DFT results

Compound & Space group & Theory & Heat of formation [eV per atom] \\
\hline
MgZn$_{6}$Se$_{7}$ & No. 160 & PBE & -0.78 \\